Calculated properties

MnPt2Ni5 (space group Cmmm)
functional: DFT-PBEsol
density of states within about 0.2 eV of the Fermi level: 1.379 states/eV per atom
spin polarisation near the Fermi level: -42.49 %
largest spin moment on one atom: 3.276 μB

tetragonal MoGe2, (100) biaxial strain, ε = -1.2%
functional: DFT-r2SCAN
density of states within about 0.2 eV of the Fermi level: 0.140 states/eV per atom
energy relative to the unstrained cell: 5.748 meV/atom
mean in-plane stress, positive in tension: -5.003 GPa